{"formula": "MgCdZnO3", "sg": "P-4m2", "case": "neutral v_Zn defect, vs. pure elements, 48 atoms/cell", "xc": "mBEEF", "remark": "doubtful: it includes the strain energy of another functional's geometry", "defect formation enthalpy ΔH_f [eV]": 5.7}
{"formula": "In4GaAl2As7", "sg": "R3m", "case": "neutral F_i defect, vs. pure elements, 42 atoms/cell", "xc": "BEEF-vdW", "remark": "doubtful: it includes the strain energy of another functional's geometry", "defect formation enthalpy ΔH_f [eV]": -2.1}
{"formula": "SrHfPd2", "sg": "P4/mmm", "case": "neutral Pd vacancy, 32-atom cell, from the pure elements", "xc": "PET-OMAD-S (machine-learned potential)", "defect formation enthalpy ΔH_f [eV]": 2.1}
{"formula": "In5P2Sb3", "sg": "Cm", "case": "neutral P vacancy (site 2 of 2), 40-atom cell, from the pure elements", "xc": "DFT (LDA)", "remark": "doubtful: it includes the strain energy of another functional's geometry", "defect formation enthalpy ΔH_f [eV]": 2.1}
{"formula": "MnFe6Ga6", "sg": "Immm", "case": "neutral v_Ga defect (10-fold site), vs. pure elements, 26 atoms/cell", "xc": "DFT-HSE06", "remark": "doubtful: it includes the strain energy of another functional's geometry", "defect formation enthalpy ΔH_f [eV]": 1.9}
{"formula": "MgY2In9", "sg": "P4/mmm", "case": "neutral Y_In defect (site 1 of 4), vs. pure elements, 24 atoms/cell", "xc": "r²SCAN+SOC", "remark": "doubtful: it includes the strain energy of another functional's geometry", "defect formation enthalpy ΔH_f [eV]": -0.9}
{"formula": "Zr5Sb3P", "sg": "P6_3/mcm", "case": "neutral v_Sb defect, vs. pure elements, 36 atoms/cell", "xc": "DFT-HSE06", "remark": "doubtful: it includes the strain energy of another functional's geometry", "defect formation enthalpy ΔH_f [eV]": 3.3}
{"formula": "SrSb2Se4", "sg": "Fdd2", "case": "neutral Sb_Sr defect, vs. pure elements, 28 atoms/cell", "xc": "r²SCAN+D3(BJ)-ATM", "defect formation enthalpy ΔH_f [eV]": 5.1}